Simulation summary

Crystal & Space group & System & Method & Remark & Result \\
\hline
Tl2ZnGeSe4 & I-42m & (100) surface, 4.0 Å film & HSE06@PBE & - & E$_{vac}$ − E$_{VBM}$ 6.0 eV \\
TiNbO$_{4}$ & I$\bar{4}$m2 & hafnium incorporated on the titanium sublattice (HfTi), 1 in 5 & r²SCAN & doubtful & mean density of states in a window of roughly ±0.4 eV centred on E$_{F}$ 0.327 states/eV per atom; spin polarization P close to the Fermi level 62.08 % \\
Sc$_{4}$IrCuZn$_{2}$ & R$\bar{3}$m & zirconium incorporated on the scandium sublattice (ZrSc) (next to 1 Cu, 3 Ir and 4 Zn), 1 in 16 & PBEsol & doubtful: the average over energy may be far from the value at the Fermi level itself, and can even change the other way & mean density of states in a window of roughly ±0.4 eV centred on E$_{F}$ 0.671 states/eV per atom \\
α-Al2O3 & R-3c & (0001) surface, 10.8 Å film & r²SCAN & - & E$_{vac}$ − E$_{VBM}$ 6.9 eV \\
CoNiPt$_{2}$ & I4/mmm & - & PBEsol & - & atomic volume 13 Å^3/atom \\
LiPd$_{2}$Sn & Fm$\bar{3}$m & neutral tin on the lithium site (SnLi), 32-atom cell & vdW-DF-cx & - & mean density of states in a window of roughly ±0.4 eV centred on E$_{F}$ 0.391 states/eV per atom \\
ordered AgBr$_{0.75}$Cl$_{0.25}$ & Pm$\bar{3}$m & - & PET-OMAD-S (machine-learned potential) & - & Hill shear modulus 9.18 GPa; Young's modulus (Voigt–Reuss–Hill average) 25.97 GPa; ΔH$_{mix}$ relative to AgBr (Fm$\bar{3}$m) and AgCl (Fm$\bar{3}$m) 3.915 meV/atom; VRH Poisson's ratio 0.415; isotropic aggregate V$_{P}$ 3.094 km/s; aggregate shear-wave velocity V$_{S}$ 1.179 km/s \\
rock-salt SrSe & - & arsenic incorporated on the selenium sublattice (AsSe), 1 in 16 & r²SCAN & - & energy of substitution 3.3 eV \\
hcp Co (10$\bar{1}$0) & - & 10.6 Å film & RPBE & - & mean density of states in a window of roughly ±0.2 eV centred on E$_{F}$ 0.897 states/eV per atom; spin polarization P close to the Fermi level -69.47 %; highest spin magnetic moment among all atomic sites 1.782 Bohr magnetons \\
Pb4SeS3 & Pm-3m & - & PBE & - & Debye temperature derived from elastic moduli 213.8 K \\
Al4SiO8 & C2/m & - & PBEsol & - & minimum distance between any two atoms 1.740 Å \\
BiInBr6 & - & neutral Bi-on-In antisite in a sheet, under +2.4% of biaxial strain in its plane, 32-atom cell & PBEsol & - & distance between the outermost atomic planes 3.356 Å; mean radial shift ⟨Δr⟩ of the defect's first neighbours (negative if inward) 0.172 Å; maximum host-atom displacement 0.188 Å \\